Computed values

RuH* dissociation to Ru* and H* on the Ru(0001) surface | r2SCAN+rVV10//rev-vdW-DF2 (remark: the same calculation in rev-vdW-DF2 missed its lab check) | activation barrier relative to the adsorbed reactant 0.16 eV